Calculated properties

NaGdSe2 (space group R-3m), (11-20) surface, 6.2 Å film by r²SCAN -> largest spin moment on one atom 7.020 μB
cubic HLaO (space group F$\bar{4}$3m, #216), neutral Li in an interstitial position (Li$_{i}$), 24-atom simulation cell by r²SCAN+rVV10 -> largest spin moment on one atom 0.084 μB
cubic KNaRbSb (space group F$\bar{4}$3m, #216), neutral K-site vacancy (VK), 32-atom simulation cell by LAK -> largest spin moment on one atom 0.056 μB
monoclinic Cl$_6$MgV$_2$ (space group C2/m, #12), 2D slab, 2-layer stack by rVV10 (remark: not the ground state) -> largest spin moment on one atom 2.583 μB
B3 magnesium telluride, Na substitutional on Mg (NaMg), 1 out of 16 by mBJ -> largest spin moment on one atom 0.096 μB
monoclinic nickel(II) diselenite (space group C2/c, #15) by GGA-PBEsol -> largest spin moment on one atom 1.549 μB
Zn3Mo2O9 (space group P21/m), V substituting for Zn (site 2 of 3), 1 in 6 by r²SCAN (remark: doubtful: two programs disagree under PBEsol) -> largest spin moment on one atom 2.276 μB
triclinic As$_2$Co$_2$CuO$_8$ (space group P$\bar{1}$, #2), (0 0 1) facet, 6.2 Å thick by HISS -> largest spin moment on one atom 2.650 μB
Cs6OTe2 (space group Fm-3m), As substituting for Te, 25% As by BEEF-vdW (remark: doubtful: differences from other cells or methods may come from unequal k-meshes, smearings or other settings) -> largest spin moment on one atom 0.343 μB
rhombohedral GeNiO$_3$ (space group R$\bar{3}$, #148), (0001) facet, 4.5 Å thick by r²SCAN -> largest spin moment on one atom 1.588 μB
tetragonal CoRhTi$_4$ (space group P4/mmm, #123) by LDA (remark: doubtful) -> largest spin moment on one atom 0.001 μB
tetragonal chromium dibromide (space group P4$_2$/mnm, #136) by HISS -> largest spin moment on one atom 3.592 μB
triclinic copper(II) niobate (space group P$\bar{1}$, #2), (1 0 0) facet, 3.6 Å thick by GGA-PBEsol (remark: not the ground state) -> largest spin moment on one atom 0.588 μB
cubic MnO$_6$Sr$_2$Zr (space group Fm$\bar{3}$m, #225) by vdW-DF-C09 (remark: not the ground state) -> largest spin moment on one atom 2.546 μB
Zr2Ti2CrN5 (space group R3m) by HSE -> largest spin moment on one atom 2.526 μB
BaY<sub>2</sub>NiO<sub>5</sub>(100) surface (space group Immm, no. 71), 7.5 Å thick film by GGA-PBEsol (remark: not the ground state) -> largest spin moment on one atom 1.495 μB
zircon-type lanthanum orthovanadate, Sc substitutional on vanadium (Sc$_{V}$), 1 out of 6 by r²SCAN -> largest spin moment on one atom 0.385 μB
monoclinic gadolinium orthogallate (space group C2/m, #12) by PBEsol+SOC -> largest spin moment on one atom 6.733 μB, largest orbital moment on one atom, in size 0.016 μB
monoclinic Ag$_4$Cd$_8$ClS$_{15}$Tl$_4$ (space group Cm, #8) by r²SCAN (remark: doubtful) -> largest spin moment on one atom 0.021 μB
rhombohedral InMn$_2$O$_6$Ta (space group R3, #146) by GGA-PBEsol -> largest spin moment on one atom 4.104 μB
monoclinic HfO$_4$V (space group C2/m, #12), (1 0 0) facet, 6.0 Å thick by GGA-PBEsol -> largest spin moment on one atom 0.761 μB
trigonal ordered Sc$_{0.25}$In$_{0.25}$Al$_{0.5}$N (space group P3m1, #156), neutral In-site vacancy (VIn), 32-atom simulation cell by r²SCAN (remark: doubtful) -> largest spin moment on one atom 0.509 μB
orthorhombic AgCoF$_4$ (space group Cmmm, #65), (0 1 0) facet, 3.6 Å thick by PBEsol+U (remark: not the ground state) -> largest spin moment on one atom 3.179 μB
LiNbO3-type MgTiO3 (space group R3c), W substituting for Mg, 1 in 8 by r²SCAN+D3(BJ)-ATM (remark: doubtful: the result may have an error that comes from the set-up or the analysis) -> largest spin moment on one atom 0.996 μB